{"formula": "AlGa4InAs3N3", "sg": "No. 1", "xc": "DFT-PBEsol", "mixing enthalpy with respect to P3 InGa4AlN6 and P3 InGa4AlAs6 [meV/atom]": 180.6}
{"formula": "AlGa4InAs5N", "sg": "No. 143", "xc": "DFT-r2SCAN", "mixing enthalpy with respect to P3 InGa4AlN6 and P3 InGa4AlAs6 [meV/atom]": 92.16}